Computed values

When hexagonal Ti3Sn (+1.5% [0001] uniaxial strain) is calculated with DFT (PBEsol), the average volume per atom is 17 Å3/atom.

When BeCdHg4Zn2Te8 (space group Cm) (at 1 GPa) is calculated with DFT (PBEsol), the average volume per atom is 30 Å3/atom.